Computed values

r2SCAN+rVV10 predicts that SrRuGe [P4/nmm] has a magnetization M of 0.00 μB per atom. G0W0@r2SCAN (with r2SCAN's spin-orbit coupling added) predicts that NaBiSe2 [R-3m] has a calculated minimum direct band gap (G0W0+SOC) of 1.38 eV and a calculated energy difference between the lowest direct and fundamental quasiparticle gaps (G₀W₀ including spin–orbit coupling) of 0.08 eV. HSEsol predicts that La6Sc4Ga3Al2BO24 [I-4] has a calculated VBM–CBM gap of 4.61 eV. DFT (r2SCAN) gives Cs2BaHf2O6 [I4/mmm] a shear modulus of elasticity of 32 GPa and a Young's modulus of elasticity of 82 GPa. hybrid DFT (HSE06) gives Be9(SeO5)(SeO4)8 [P1] a formation enthalpy of -1.29 eV per atom. DFT (r2SCAN) predicts that ordered Zr0.5Ti0.5Si2 [Amm2] has a shear modulus of elasticity of 107 GPa and a Young's modulus of elasticity of 252 GPa. r2SCANh gives Li9In2N5 [P-1] a calculated VBM–CBM gap of 2.32 eV. r2SCAN+D4 gives H4Si3O4 [P21] a magnetization M of 0.00 μB per atom.